Calculations on the band of the O-H stretch of weakly hydrogen-bonded OH bonded to Si (the lower in wavenumber of 2 such; 2 modes per cell) at the reacting site before the step O-H* + SiMe3(NEt2) → O-SiMe2(NEt2)* + CH4 on OH-terminated α-cristobalite SiO2(101) with 4.9 single Si-OH groups per nm² (supercell cross-section 1.6 nm²) with PBEsol yield a mean length of the stretching bonds of 0.985 Å.